Ag$_{2}$Y$_{2}$SiGe in P$\bar{3}$m1, trigonal, (2+2) SL / PET-MAD-S 1.6 (machine-learned potential) / volume: 21.0 Å³/atom
AgCu in Cmmm / PBEsol / volume: 14.1 Å³/atom
Au$_{3}$Pt in R$\bar{3}$m, rhombohedral / EAM (force field) / volume: 16.5 Å³/atom
In$_{3}$Ir$_{2}$ in P$\bar{3}$m1, trigonal / PET-OMAD-S (machine-learned potential) / volume: 19.2 Å³/atom
Rh$_{3}$Zr$_{2}$Hf in Immm, orthorhombic / PBEsol / volume: 17.5 Å³/atom
W$_{5}$Mo$_{5}$Nb$_{2}$ in P2/c, monoclinic, (2+2) SL / PBEsol / volume: 15.8 Å³/atom
PtCo$_{4}$W in F$\bar{4}$3m, cubic / PBEsol / volume: 11.6 Å³/atom
PtNbSe$_{3}$Te in P3m1, trigonal / rVV10 / volume: 24.1 Å³/atom